We ran r2SCAN on a (100) slab of orthorhombic Nb1 P1 Zr1 [Pnma] (top layer P, then Nb) and found that its mean in-plane tensile surface stress is 2.2 N/m.

We ran r2SCAN on a (110) slab of cubic ZrN (top layer a half layer of ZrN, then ZrN) and found that its mean in-plane tensile surface stress is 2.2 N/m.

When a (010) slab of orthorhombic N1 Ta1 Ti1 [Pnma] (top layer N1 Ta1 Ti1, then N1 Ta1 Ti1) is calculated with r2SCAN, the mean in-plane tensile surface stress is 3.4 N/m.

When a (100) slab of orthorhombic Ge1 Pd1 Y1 [Imm2] (top layer Ge1 Pd1 Y1, then Ge1 Pd1 Y1) is calculated with r2SCAN, the mean in-plane tensile surface stress is 1.8 N/m.

When a (101) slab of stannite CuZn2GaSe4 [I-42m] (top layer a half layer of Cu, then Se) is calculated with r2SCAN, the mean in-plane tensile surface stress is -0.1 N/m.

We ran r2SCAN on a (101) slab of tetragonal Ba3 In2 O6 [I4/mmm] (top layer InO, then O) and found that its mean in-plane tensile surface stress is 1.5 N/m.

When the (010) surface of La3RuSi3 [C2/m] (ending in La3RuSi3 over La3RuSi3) is calculated with r2SCAN, the mean in-plane tensile surface stress is 1.6 N/m.

When a (10-1) slab of monoclinic Ag1 Ba1 Se3 Y1 [P21/m] (top layer Ba, then Se) is calculated with r2SCAN+rVV10, the mean in-plane tensile surface stress is -0.5 N/m.

When a (011) slab of orthorhombic B1 Hf3 N2 [Immm] (top layer a half layer of Hf, then N, Hf and B) is calculated with r2SCAN, the mean in-plane tensile surface stress is -0.7 N/m.

We ran r2SCAN+rVV10 on a (001) slab of tetragonal Al1 P1 S4 [P-42c] (top layer 2 S, then AlP) and found that its mean in-plane tensile surface stress is 0.2 N/m.

We ran r2SCAN on a (001) slab of monoclinic Al3 Si2 Tm2 [C2/m] (top layer a half layer of Al, then Al and Tm) and found that its mean in-plane tensile surface stress is 0.6 N/m.

We ran r2SCAN+rVV10 on a (10-1) slab of monoclinic Ag1 Bi1 Se3 Sr1 [P21/m] (top layer Sr, then Se) and found that its mean in-plane tensile surface stress is -0.4 N/m.